Calculated properties

r²SCAN gives the (130) surface of Ti3SiN [Cmcm] (remark: on (130), with the saddle 0.48 eV below the gas) a barrier to splitting gaseous H2 in r2SCAN of 0 eV. r²SCAN gives a (112)-oriented surface of TiFeP [Pnma, no. 62] (slab: large) an adsorption energy of N by r2SCAN of -1.72 eV.